Simulation summary

According to r²SCAN, BaIn3Ge2 (C2/m) has a resistivity–mean free path product along the worst axis of 46.8 ×10⁻¹⁶ Ω m².
At the r2SCAN+U level, trigonal AgNiAlF$_6$ (P$\bar{3}$1c) shows a θ$_{CW}$ of -0.63 K.
According to r²SCAN, rhombohedral BaMg$_4$Ag$_2$Au (R$\bar{3}$m) has a real permittivity ε′ at 633 nm of -15 and an imaginary relative permittivity (2nk) at 633 nm of 18.
According to r2SCAN+rVV10, monoclinic Y$_4$IrTe$_2$S (P2/m) has a mean imaginary part of the interband dielectric function from 800 to 2500 nm of 13.